Simulation summary

| Formula | Symmetry | Case | Functional | Remark | me* [m_e] | experiment |
|---|---|---|---|---|---|---|
| triclinic C12H4N2Se2 | P-1, #2 | - | DFT (LDA) | - | 1.86 | - |
| rhombohedral La2CF2 | R-3m, #166 | - | TASK | - | 0.63 | - |
| monoclinic RbKS5 | Cm, #8 | - | DFT (LDA) | - | 0.90 | - |
| rhombohedral potassium hexafluorophosphate | R-3, #148 | strained +5.4% in shear between [0001] and [11-20] | HISS | - | 0.59 | - |
| trigonal ordered Mg0.25Zn0.75S0.75Te0.25 | P3m1, #156 | - | DFT-r2SCAN | - | 0.21 | - |
| C5N4 | R3c | at 2 GPa | GLLB-SC | - | 2.11 | - |
| orthorhombic dipotassium peroxide | Cmce, #64 | +0.75% uniaxial deformation along [100] | DFT-r2SCAN | - | 1.01 | - |
| cubic CsPbBr3 | Pm-3m | -4.5% uniaxial strain along [001], other dimensions held | DFT-r2SCAN | - | 0.21 | - |
| La4PdO7 | C2/m | -4.5% uniaxial strain along [100] | DFT-PBEsol | doubtful: the gap is so narrow that the bands may be inverted | 0.47 | - |
| cubic BeHg3S4 | P-43m, #215 | - | DFT-HSE06 | - | 0.14 | - |
| tetragonal carbon dioxide | P42/mnm, #136 | - | rVV10 | - | 0.71 | - |
| TiSnPt2S8 | C2/m | - | DFT-r2SCAN | - | 0.40 | - |
| orthorhombic ScGa2Al4P7 | Imm2, #44 | - | DFT-r2SCAN | - | 2.55 | - |
| tetragonal CdPb4SSe4 | I4/m, #87 | - | DFT-r2SCAN | doubtful | 0.23 | - |
| Ca2Sc2O5 | C2/m | - | DFT-r2SCAN | - | 0.87 | - |
| monoclinic C18H16O4S2 | P21/c, #14 | - | r2SCAN+D4 | - | 8.12 | - |
| monoclinic InSbSe | Cm, #8 | - | TM | - | 0.26 | - |
| rhombohedral caesium hexafluoroosmate(V) | R-3m, #166 | +1% uniaxial deformation along [1-100] | DFT-HSE06 | doubtful | 6.16 | - |
| orthorhombic Ba2CdO3 | Pnma, #62 | - | BLYP | - | 0.36 | - |
| V2O5 | C2/c | on the lattice of Ta2O5 | GLLB-SC | - | 2.45 | - |
| trigonal MgZn5S4Se2 | P3m1, #156 | - | DFT-PBEsol | - | 0.16 | - |
| monoclinic carbon | C2/m, #12 | under uniaxial strain of +1% in the [100] direction, other dimensions fixed | DFT-HSE06 | - | 0.43 | unstrained C (diamond, Fd-3m): electron mass 0.386 m_e (single crystal, conductivity, time-resolved cyclotron resonance) |
| tetrabromomethane phase II | - | - | rVV10 | - | 2.71 | - |
| CsLiInBi | R3m | - | DFT-HSE06 | - | 0.23 | - |
| rhombohedral RbLaSe2 | R-3m, #166 | - | PBEsol+D3 | - | 0.57 | - |
| monoclinic ordered Ga0.25Sc0.75N | C2/m, #12 | - | DFT-r2SCAN | - | 0.36 | - |
| CdHgSi2P4 | I-4 | - | DFT (LDA) | - | 0.31 | - |
| monoclinic C8H18N2Se4 | C2/m, #12 | - | r2SCAN+D3(BJ)-ATM | - | 1.44 | - |
| tetragonal Sr4CuAuSb2 | P4/mmm, #123 | - | optB88-vdW | doubtful: the gap is so narrow that the bands may be inverted | 0.15 | - |
| cubic barium hexafluorostannate | Fm-3m, #225 | - | DFT-HSE06 | - | 0.68 | - |
| monoclinic K4InBrCl4 | Cm, #8 | - | DFT-r2SCAN | doubtful | 0.65 | - |
| triclinic CsAuS2O8 | P-1, #2 | - | DFT-r2SCAN | doubtful | 5.12 | - |